{"compound": "ErZnAsO", "space_group": "P4/nmm", "method": "DFT (r2SCAN)", "volume [Å³ per atom]": 16.8}
{"compound": "CsSbSe2", "space_group": "C2/c", "method": "optB86b-vdW", "computed band gap [eV]": 1.48}
{"compound": "Li4Mn2Sb3", "space_group": "Cc", "method": "DFT (r2SCAN)", "computed band gap [eV]": 0.00}
{"compound": "ThSe3", "space_group": "Pnma", "method": "DFT (r2SCAN)", "magnetic moment [μB per atom]": 0.00}
{"compound": "YBS3", "space_group": "Pna21", "method": "hybrid DFT (HSE06)", "computed least direct gap [eV]": 3.35, "density [g/cm³]": 3.40}
{"compound": "Li4Mo3O8", "space_group": "R3m", "method": "DFT (r2SCAN)", "magnetic moment [μB per atom]": 0.00}
{"compound": "RbHfO2F", "space_group": "Pmma", "method": "hybrid DFT (HSE06)", "computed band gap [eV]": 5.65}
{"compound": "Mn2OSe", "space_group": "I-42d", "method": "BEEF-vdW", "magnetic moment [μB per atom]": 0.00}
{"compound": "CsZn2AlTe4", "space_group": "P2", "method": "DFT (r2SCAN)", "magnetic moment [μB per atom]": 0.00}
{"compound": "Ce3Si5P", "space_group": "P-62m", "method": "DFT-PBE", "formation energy [eV per atom]": -0.70}
{"compound": "Th2Ta3O11", "space_group": "Cm", "method": "DFT (r2SCAN)", "centre of the filled O p states [eV]": -6.42}
{"compound": "LiMn2F6", "space_group": "C2", "method": "DFT (r2SCAN)", "density [g/cm³]": 3.80, "energy above competing phases [meV/atom]": 6, "cohesive energy [eV/atom]": 4.43}
{"compound": "V3In", "space_group": "P63/mmc", "method": "DFT-PBE", "computed band gap [eV]": 0.00, "observed": "V3In (phase not stated): band gap 0 eV (a metal, no gap)"}
{"compound": "MnCrS2", "space_group": "P2", "method": "DFT (r2SCAN)", "density [g/cm³]": 4.32, "cohesive energy [eV/atom]": 4.11, "states at Fermi level [per eV per atom]": 0.361}
{"compound": "PtSbTe", "space_group": "P213", "method": "DFT (r2SCAN)", "magnetic moment [μB per atom]": 0.00}
{"compound": "Tl2HgBr4", "space_group": "P21", "method": "r2SCAN+rVV10", "volume [Å³ per atom]": 33.8}
{"compound": "Sr2MnIF5", "space_group": "C2/m", "system": "element: Mn", "method": "r2SCAN+U+V", "mean U by linear response in r2SCAN [eV]": 4.61, "mean V to the ligands by linear response in r2SCAN [eV]": 1.33}
{"compound": "K5AuO2I2", "space_group": "Pbam", "method": "DFT (r2SCAN)", "density [g/cm³]": 4.03, "energy above competing phases [meV/atom]": -35, "cohesive energy [eV/atom]": 3.00}
{"compound": "Ni2Ge", "space_group": "P-62m", "method": "DFT (r2SCAN)", "magnetic moment [μB per atom]": 0.00}
{"compound": "NiMnFeF6", "space_group": "P312", "method": "DFT-PBE", "magnetic moment [μB per atom]": 0.78}
{"compound": "Hf2Ti3S2", "space_group": "C2/m", "method": "DFT (r2SCAN)", "volume [Å³ per atom]": 16.5}
{"compound": "YNi2Ge2", "space_group": "I4/mmm", "method": "DFT (r2SCAN)", "shear modulus [GPa]": 55.4, "Young's modulus [GPa]": 145}
{"compound": "Cm3Pd2Ga5Al4", "space_group": "C2/m", "method": "DFT (r2SCAN)", "volume [Å³ per atom]": 19.0}
{"compound": "YNi3BeB", "space_group": "P6/mmm", "method": "DFT (r2SCAN)", "formation energy [eV per atom]": -0.51}
{"compound": "ZrNi4Zn", "space_group": "F-43m", "method": "DFT (r2SCAN)", "density [g/cm³]": 8.60, "energy above competing phases [meV/atom]": -21, "cohesive energy [eV/atom]": 4.70, "states at Fermi level [per eV per atom]": 0.57}
{"compound": "EuSe2", "space_group": "I4/mcm", "method": "r2SCAN+U, with Eu²⁺ and U = 5 eV", "band gap with the 4f electrons by r2SCAN+U [eV]": 0.28}
{"compound": "BaCa2Br6", "space_group": "P-31m", "method": "r2SCAN+rVV10", "magnetic moment [μB per atom]": 0.00}
{"compound": "antiperovskite Sr3SbN", "space_group": "Pm-3m", "method": "r2SCAN+rVV10", "density [g/cm³]": 4.81, "energy above competing phases [meV/atom]": -105, "cohesive energy [eV/atom]": 3.85}
{"compound": "Mn6BeB2", "space_group": "I4/mcm", "method": "DFT (r2SCAN)", "density [g/cm³]": 6.83, "energy above competing phases [meV/atom]": 48, "cohesive energy [eV/atom]": 4.15, "states at Fermi level [per eV per atom]": 0.61}
{"compound": "MgAl2S4", "space_group": "P-42c", "method": "DFT (r2SCAN)", "density [g/cm³]": 1.69, "cohesive energy [eV/atom]": 4.24}
{"compound": "CuWO4", "space_group": "P-1", "method": "DFT-PBE", "formation energy [eV per atom]": -1.59, "observed": "formation enthalpy -1105 kJ/mol (298 K)"}
{"compound": "BeBCN3", "space_group": "P21", "method": "AFQMC on cohesion (with the RPA's size correction)", "cohesive energy by AFQMC [eV per atom]": 6.06, "share of the cohesive energy that comes from correlation [%]": 33}